First-principles data

With LDA, we obtain for the (100) surface plane of Hg3STe2 in Cmc2_1 (13.4 Å film) an E_vac − E_CBM of 4.60 eV.
With PBEsol, we obtain for the (001) surface plane of SnBa2Te3 in C2/c (4.5 Å film) an E_vac − E_CBM of 3.02 eV.
Calculations on the (010) surface plane of SrCF in C2/m (6.1 Å film) with r2SCAN yield an E_vac − E_CBM of 0.70 eV.
Calculations on the (11-20) surface plane of PtRbCsC2 in P3m1 (5.5 Å film) with LDA yield an E_vac − E_CBM of 0.72 eV.
With HLE16, we obtain for the (100) surface plane of ordered Hg0.5Zn0.5Se in Pna2_1 (14.3 Å film) an E_vac − E_CBM of 5.53 eV.
Calculations on the (110) surface plane of CuScSrSeTe2 in Cmcm (11.9 Å film) with TM yield an E_vac − E_CBM of 3.85 eV.
Calculations on the (010) surface of MgCdHgS3 in Imm2 (4.1 Å film) with MS-PBEl yield an E_vac − E_CBM of 3.65 eV.
With r2SCAN, we obtain for the (001) surface plane of SnSrRb2Te4 in I-42m (11.9 Å film) an E_vac − E_CBM of 4.00 eV.
Calculations on the (110) surface of BaCa3Ge2 in Pmc21 (13.0 Å film) with HSE06 yield an E_vac − E_CBM of 1.95 eV.
Calculations on the (11-20) surface plane of ScYCSe in R3m (3.6 Å film) with PBEsol yield an E_vac − E_CBM of 2.41 eV.
Calculations on the (100) surface plane of In2TeS4 in I4/m (7.3 Å film) with r2SCAN yield an E_vac − E_CBM of 4.08 eV.
With r2SCAN, we obtain for the (11-20) surface plane of ordered CdS0.6Te0.4 in R3m (4.3 Å film) an E_vac − E_CBM of 3.49 eV.